Simulation summary

crystal & space group & theory & result \\
\hline
K2MgZr2Se6 & C2/m & r2SCAN+rVV10 & average on-site harmonic force constant for potassium 35 N/m; average on-site harmonic force constant for magnesium 60 N/m; average on-site harmonic force constant for zirconium 139 N/m; average on-site harmonic force constant for selenium 101 N/m \\
La2SiO5 & C2/c, monoclinic & DFT-r2SCAN & average on-site harmonic force constant for lanthanum 202 N/m; average on-site harmonic force constant for silicon 705 N/m; average on-site harmonic force constant for oxygen 226 N/m \\
KMoO2(AsO4) & Pnma, orthorhombic & DFT-r2SCAN & average on-site harmonic force constant for potassium 44 N/m; average on-site harmonic force constant for molybdenum 752 N/m; average on-site harmonic force constant for arsenic 747 N/m; average on-site harmonic force constant for oxygen 273 N/m \\
Bi2Te2S & P21/m & r2SCAN+rVV10 & average on-site harmonic force constant for bismuth 73 N/m; average on-site harmonic force constant for tellurium 62 N/m; average on-site harmonic force constant for sulfur 80 N/m \\